DFT results

r2SCAN run on PbIn₂CaBr₆ (space group R3, no. 146) finished: static dielectric constant ε_0 = 17.8
AM05 run on ordered In₀.₂₅Ga₀.₇₅N (space group Pmm2, no. 25) (remark: doubtful) finished: directionally averaged long-wavelength refractive index = 2.664